Calculated properties

Crystal	System	Method	Remark	Result
amorphous In-Ga-Zn oxide (In:Ga:Zn = 4:2:3)	O atom (bonded to 4 In; 2.70 Å from the defect) at an O vacancy holding one H (charge +1; as H on metal; the missing O was bonded to 3 In and 1 Zn; nearest metals In at 2.1 Å, In at 2.3 Å, Zn at 2.4 Å, In at 2.7 Å and Zn at 3.1 Å)	r²SCAN	such values missed their lab check; a learned potential made the glass	¹⁷O quadrupole coupling constant (C_Q) -3.85 MHz; quadrupolar asymmetry 0.34
amorphous InGaZnO4	O atom (bonded to 1 In, 1 Ga and 1 Zn; 2.63 Å from the defect) at interstitial H (charge -1; as H on metal; nearest metals Ga at 1.8 Å, In at 2.0 Å, Zn at 2.3 Å, Ga at 2.9 Å and In at 3.2 Å)	LAK on r²SCAN geometries	such values missed their lab check; a learned potential made the glass; usually not the lowest form at this charge; includes a lasting rearrangement of the glass	¹⁷O quadrupole coupling constant (C_Q) 4.98 MHz
amorphous In-Ga-Zn oxide (In:Ga:Zn = 1:1:2)	O atom (bonded to 1 In and 2 Ga; 2.78 Å from the defect) at an O vacancy holding one H (charge -1; as H on metal; the missing O was bonded to 1 Ga and 2 Zn; nearest metals Ga at 1.8 Å, Zn at 2.0 Å, Zn at 2.6 Å, Zn at 3.2 Å and Zn at 3.7 Å)	HSE06 on r²SCAN geometries	such values missed their lab check; a learned potential made the glass; it may ionize in a larger cell; metals trap two of the electrons, and in HSE06 such forms are almost never as stable as charge +1; includes a lasting rearrangement of the glass	¹⁷O quadrupole coupling constant (C_Q) 6.06 MHz
amorphous indium gallium zinc oxide with an atomic ratio of In:Ga:Zn = 3:1:2	O atom (bonded to 2 In, 1 Ga and 1 Zn; 2.86 Å from the defect) at an O vacancy (charge +2; the missing O was bonded to 3 In and 1 Zn; nearest metals In at 2.4 Å, In at 2.4 Å, In at 2.4 Å, Zn at 2.9 Å and In at 3.2 Å)	HSE06 on r²SCAN geometries	such values missed their lab check; a learned potential made the glass	¹⁷O quadrupole coupling constant (C_Q) -4.07 MHz